Calculated properties

When MnVSb2Br2 (Pm, monoclinic) is calculated with LDA (remark: doubtful: the cell isn't fully relaxed), the formation energy is -0.25 eV/atom.

We ran SevenNet-l3i5+D3(BJ) (machine-learned potential) on Cu2InGaO4 (P-6m2, hexagonal) and found that its lowest zone-centre optic mode frequency (negative when imaginary) is 27.39 cm⁻¹.